{"formula": "a-In-Ga-O (cation ratio In:Ga = 2:1)", "case": "108 O atoms, defect-free, quenched sample 3", "xc": "r2SCAN with semicore states", "remark": "such values missed their lab check; a learned potential made the glass", "mean abs(C_Q) of O-17 over all sites [MHz]": 3.56, "average absolute ¹⁷O NQCC (C_Q) across the 52 sites bonded to 3 metal cations [MHz]": 4.76, "average absolute ¹⁷O NQCC (C_Q) across the 54 sites bonded to 4 metal cations [MHz]": 2.45}
{"formula": "a-Ga-Zn-O (cation ratio Ga:Zn = 5:1)", "case": "O atom (of a hydroxyl; neighbours Ga at 1.85 Å (which has 4 O), Zn at 2.12 Å (4 O); H at 0.982 Å; 0.98 Å from the defect) at interstitial H (charge +1; as a hydroxyl; nearest metals Ga at 2.3 Å, Zn at 2.4 Å, Zn at 2.8 Å, Ga at 3.0 Å and Ga at 3.3 Å), 1 eV broadening, energy scale calibrated to ZnO's measured peak", "xc": "r2SCAN with half a core hole", "remark": "such values missed their lab check; a learned potential made the glass", "O K-edge absorption onset at a cross section of 0.25 Mb [eV]": 534.01, "O K-edge absorption centroid position in the 528–548 eV window [eV]": 540.15, "O K-edge NEXAFS peak position (1st of 2) [eV]": 538.3, "O K-edge XAS peak position (peak 2 of 2) [eV]": 541.1}
{"formula": "magnesium-doped ZrO2 in the polar Pca2_1 phase, Mg on 6.25% of cation sites with compensating V_O on 3.12% of O sites", "case": "clamped to the polar phase's (111) plane at +2% biaxial strain, in its own lowest orientation, one quasi-random Zr30Mg2O62 cell", "xc": "GGA-PBEsol", "remark": "not checked against measurements; the best-oriented polar phase is strongly distorted", "minimum pseudocubic lattice parameter [Å]": 5.084, "intermediate pseudocubic lattice parameter [Å]": 5.115, "long-axis lattice parameter of the pseudocubic cell [Å]": 5.244}
{"formula": "HfO2 (amorphous, 6.7 surface F per nm²)", "case": "surface Hf atom (bonded to 5 O and F, and to Br of the adsorbate; 3.2 Å below the adsorbate-free surface's top heavy atom) beside reacted HBr (split into Br (on Hf) and H (on O)), coverage 0.84 per nm²", "xc": "r2SCAN ΔSCF on r2SCAN+rVV10 geometries", "remark": "its lab check passed, but had no case like this; one small patch, and a learned potential made the glass; the surface is metastable, as it has a lower form; other products may be lower; less sure for a transition metal in a compound", "ΔE_B(Hf 4f7/2) relative to the substrate line [eV]": 0.50, "initial-state component of the Hf 4f7/2 binding energy shift with respect to the substrate line [eV]": 0.49, "Hf 4f7/2 final-state shift vs. the substrate line [eV]": 0.01}
{"formula": "4H-silicon carbide", "case": "Cl–Ga complex (Cl_{C}–Ga_{Si}), 4H polytype, charge -1, spin 1/2, on the hexagonal site of C and the hexagonal site of Si, about C1 symmetry, nucleus: Cl with 2 Si at 2.15 to 2.45 Å and 1 Ga at 2.32 Å, part of the defect, 2.45 Å from the atom with the most spin", "xc": "r2SCAN on HSE06 geometries", "C_Q(³⁵Cl) [MHz]": -17.2, "atomic spin population (Voronoi partitioning) [electrons]": 0.018}
{"formula": "Mo(CO)6 on Si-terminated Mo5Si3(110)", "xc": "r2SCAN+rVV10//rev-vdW-DF2", "remark": "the same calculation in rev-vdW-DF2 missed its lab check on binding energies", "harmonic-oscillator adsorption free energy at 10 Pa, 200 °C [eV]": 0.82, "harmonic-oscillator adsorption free energy at 10 Pa, 300 °C [eV]": 1.07, "harmonic-oscillator adsorption free energy at 10 Pa, 400 °C [eV]": 1.31}
{"formula": "(110) surface of molybdenum with a 2×1 superstructure of oxygen in threefold hollows at half-monolayer coverage", "case": "surface O atom (bonded to 3 Mo, and to Hf of the adsorbate; 0.3 Å above the adsorbate-free surface's top heavy atom) beside reacted Hf(MeCp)2Me(OMe) (split into C13H17HfO (on Mo and O) and CH3 (on Mo)), coverage 0.55 per nm²", "xc": "r2SCAN on r2SCAN+rVV10 geometries", "remark": "other products may be lower", "Q_Bader of O (ground state) [e]": -1.24, "O Bader charge (core-hole state, incl. hole charge) [e]": -0.82}
{"formula": "elementary step Al(CH3)3(ads) + ZrI4(ads) → Al(CH3)3I(ads) + ZrI3(ads) on Al-terminated D0_23 ZrAl3(110)", "xc": "harmonic transition-state theory on optB88-vdW//rev-vdW-DF2", "remark": "the same calculation in rev-vdW-DF2 missed its lab check on barriers; close to its periodic image, so may depend on the cell's size; the path's real top is probably higher; only an estimate, as no saddle converged", "log10 of the forward rate constant in site⁻¹ s⁻¹ at 200 °C and unit coverages": -6.5, "log10 of the forward rate constant in site⁻¹ s⁻¹ at 300 °C and unit coverages": -3.3, "log10 of the forward rate constant in site⁻¹ s⁻¹ at 400 °C and unit coverages": -1.1}
{"formula": "a-In–Ga–Zn–O with cation ratio In:Ga:Zn = 2:3:1", "case": "O atom (bonded to 1 In, 2 Ga and 1 Zn; 2.71 Å from the defect) at an O vacancy holding one H (charge -1; as H on metal; the missing O was bonded to 1 In and 2 Ga; nearest metals Ga at 1.7 Å, In at 1.8 Å, Ga at 2.1 Å, Ga at 3.0 Å and Ga at 3.5 Å)", "xc": "r²SCAN", "remark": "not checked against measurements; a learned potential made the glass; the structure isn't a minimum in HSE06; metals trap two of the electrons, and in HSE06 such forms are almost never as stable as charge +1; includes a lasting rearrangement of the glass; without the cell's charged background, about 0.2 eV higher per unit of positive charge; with the core hole its sign may differ", "initial-state contribution to the O 1s binding energy shift from the average over O atoms in the defect-free film [eV]": 0.54, "initial-state contribution to the O 1s binding energy shift, referenced to the same atom with no defect present [eV]": 0.04}
{"formula": "one Cr atom on defective free-standing monolayer 1H-MoS2 (a single V_S in the upper face) under 6% biaxial tension", "xc": "HSE06+rVV10 on r2SCAN+rVV10 geometries", "remark": "not checked against measurements; from below, a trap on the path costs more to leave", "penetration barrier from above, relative to the landing site [eV]": 0.84, "through-sheet diffusion barrier from below, starting at the landing site [eV]": 0.57}
{"formula": "gallium nitride", "case": "In–Mg complex (In_{Ga}–Mg_{Ga}), charge -1, Cs symmetry, local vibrational mode: the highest of 3, in a phonon gap", "xc": "HSE06 at r2SCAN's lattice", "remark": "its lab check passed, but had no case like this", "ν_harm [1/cm]": 376}
{"formula": "unsupported ML h-BN", "case": "one impact of a neutral 25 eV H atom, incident along the normal, on a line that passes 0.71 Å from B at the top and 0.73 Å from N at the top, slab at 0 K, depths below the host's highest atom, negative above it", "xc": "r2SCAN molecular dynamics", "remark": "one trajectory, not a mean", "distance from the projectile to the nearest atom at 5.3 fs [Å]": 0.81, "distance from the projectile to the nearest atom at 6.4 fs [Å]": 1.27, "distance from the projectile to the nearest atom at 7.4 fs [Å]": 1.84, "distance from the projectile to the nearest atom at 8.4 fs [Å]": 2.44, "distance from the projectile to the nearest atom at 9.4 fs [Å]": 3.03}
{"formula": "lutetium-doped ZrO2 in the polar Pca2_1 phase, Lu on 6.25% of cation sites with compensating V_O on 1.56% of O sites", "case": "(111) film at -2% biaxial strain, one quasi-random Zr30Lu2O63 cell, uniform polarization reversal through the tetragonal structure", "xc": "HSE06 on r2SCAN+rVV10 geometries", "remark": "not checked against measurements; probably an upper bound", "polarization switching barrier [meV per formula unit]": 23.3}
{"formula": "reaction Co(acac)2* → Co(acac)* + acac* on Si-terminated CoSi2(111) precovered with 16.1 Si per nm²", "case": "1.49 nm² cell, acac: acetylacetonate", "xc": "r2SCAN+rVV10//rev-vdW-DF2", "remark": "the same calculation in rev-vdW-DF2 missed its lab check on clean surfaces' barriers; the barrier may be too high, as the path starts above the reactants' lowest state; may include the slab's own magnetism; the program warned about an electronic state; may be bound too weakly, as this method favours another spin", "transition-state energy relative to the adsorbed reactant [eV]": 0.74, "transition-state energy relative to the gas-phase reactant [eV]": -1.17, "change in apparent activation energy relative to the clean surface, both measured from the gas phase [eV]": 0.46}
{"formula": "Pt(MeCp)Me3 adsorbed on hydroxylated β-Ga2O3(010), with 5.8 terminal OH and 5.8 bridging OH per nm²", "case": "coverage 0.73 per nm², intact", "xc": "r2SCAN+rVV10", "deformation energy of the surface [eV]": 0.06, "distortion energy of the adsorbate, E_dist,ads [eV]": 0.03, "adsorbate-surface interaction energy E_int at the adsorbed geometry [eV]": -1.04, "nonlocal vdW term of the adsorption energy [eV]": -0.59}
{"formula": "HfO2 film on the Ge(001) substrate", "case": "O atom (bonded to 3 Hf at 2.06 to 2.19 Å; 3.7 Å from the defect's centre; 1.9 Å into the amorphous HfO2 from the interface) at a Ge dangling bond (backed by three Ge) (charge 0; spin moment 1 μB; 0.4 Å into the Ge from the interface) in a stack", "xc": "PBEsol ΔSCF on HSE06 geometries", "remark": "atoms' shifts narrowly missed their lab check; one small model of the interface; the mean of any spin-split line; includes a wider rearrangement of the stack", "O 1s XPS peak shift toward higher binding energy from the average position inside the amorphous HfO2 before the defect is introduced [eV]": -0.67}
{"formula": "Al3Hf", "sg": "I4/mmm, no. 139", "case": "self-supporting film (orientation (001), thickness 1.11 nm), D022 structure, 5 atomic layers, both faces Al-terminated", "xc": "PBEsol on rescaled r2SCAN geometries", "remark": "not checked against measurements", "formation energy per atom relative to the bulk compound at 0 K (chemical potential of excess atoms taken from aluminum metal) [eV atom⁻¹]": 0.265, "E_excess/A_nominal at 0 K (surplus atoms vs. metallic Al) [J/m²]": 1.39}
{"formula": "hydroxylated α-Al2O3(0001) surface with 15.3 bridging OH groups per nm²", "case": "C atom (in a molecule with no bond to the surface; bonded to 2 H, O and C; one of 3 alike) of intact adsorbed (3-aminopropyl)triethoxysilane, coverage 0.73 per nm²", "xc": "r2SCAN ΔSCF on r2SCAN+rVV10 geometries", "remark": "its lab check passed, but had no case like this", "C 1s core-level binding energy (CLBE, from the surface's pre-adsorption vacuum level, aligned to one measured peak) [eV]": 291.39}
{"formula": "a-In-Zn-O (cation ratio In:Zn = 1:2)", "case": "In atom (neighbours O at 2.03, 2.09, 2.11, 2.21 and 2.28 Å; nearest metal Zn at 2.92 Å), defect-free, quenched sample 4", "xc": "r2SCAN ΔSCF", "remark": "not checked against measurements; a learned potential made the glass", "indium 3d core-level binding energy minus its mean value in the film without defects [eV]": -0.04}
{"formula": "amorphous InGaZnO4 with a surface OH density of 6.9 nm⁻²", "case": "surface O atom (bonded to Ga and In, and to Al of the adsorbate; 1.2 Å below the adsorbate-free surface's top heavy atom) beside the adsorbed product of the step O-AlEt2* + H2O → O-AlEt(OH)* + C2H6 (earlier: AlEt3 monomer binds at O-H and loses Et as C2H6), coverage 0.86 per nm²", "xc": "r2SCAN on r2SCAN+rVV10 geometries", "remark": "one small patch, and a learned potential made the glass; the surface is metastable, as it has a lower form; the product may have lower forms", "Q_Bader of O (ground state) [e]": -1.40, "O Bader charge (core-hole state, incl. hole charge) [e]": -0.83}
{"formula": "aluminum nitride", "case": "Li–Si complex (Li_{Al}–Si_{Al}), charge -1", "xc": "r²SCAN", "remark": "such values missed their lab check, which had only other elements", "aluminum 2p initial-state core-level shift (CLS) in binding energy with respect to the pristine crystal, for the one atom with the lower value among 2 inequivalent types 2.6 Å from the center of the defect [eV]": -0.57, "initial-state Al 2p core-level shift (CLS, binding-energy scale) from pristine bulk for one atom in the shell 2.6 Å from the defect center, higher in value of the shell's 2 site classes [eV]": -0.46, "Al 2p initial-state CLS (binding-energy scale, perfect-crystal reference) of one atom at a distance of 2.7 Å from the defect centre [eV]": -0.47, "ΔE_B(Al 2p) relative to the perfect crystal (initial state, mean of 2 atoms 3.4 Å from the defect centre) [eV]": -0.78, "ΔE_B(Al 2p) relative to the perfect crystal (initial state, mean of 2 atoms 4.0 Å from the defect centre) [eV]": -0.79, "ΔE_B(Al 2p) relative to the perfect crystal (initial state, mean of 2 atoms 4.1 Å from the defect centre) [eV]": -0.84}
{"formula": "IrSi", "sg": "Pnma", "case": "Ge migration by the vacancy mechanism, on Si's site, paired with a vacancy of Si, axes b < a < c", "xc": "RPBE on r2SCAN geometries", "remark": "the same calculation in r2SCAN missed its lab check", "activation energy of diffusion at a fixed vacancy concentration [eV]": 1.13}
{"formula": "a-Ga-Zn-O (cation ratio Ga:Zn = 1:2)", "case": "O atom (bonded to 4 Zn; 2.82 Å from the defect) at an O vacancy holding one H (charge +1; as H on metal; the missing O was bonded to 1 Ga and 3 Zn; nearest metals Ga at 1.8 Å, Zn at 2.0 Å, Zn at 2.3 Å, Zn at 3.1 Å and Ga at 3.4 Å)", "xc": "r²SCAN", "remark": "not checked against measurements; a learned potential made the glass; includes a lasting rearrangement of the glass; without the cell's charged background, about 0.2 eV higher per unit of positive charge; with the core hole its sign may differ", "initial-state contribution to the O 1s binding energy shift from the average over O atoms in the defect-free film [eV]": 0.04, "initial-state contribution to the O 1s binding energy shift, referenced to the same atom with no defect present [eV]": 0.19}
{"formula": "TiSi2O6 (amorphous)", "case": "one H2O molecule, at one cell's lowest site, centred 2.32 Å from the nearest atom of the undisturbed glass, closest contact H to O 1.58 Å", "xc": "r2SCAN+rVV10", "remark": "not checked against measurements; a learned potential made the glass", "gas insertion energy E_ins (w.r.t. the free gas, negative for binding) [eV]": -1.13, "zero-point energy (ZPE) contribution to the energy of solution [eV]": 0.13}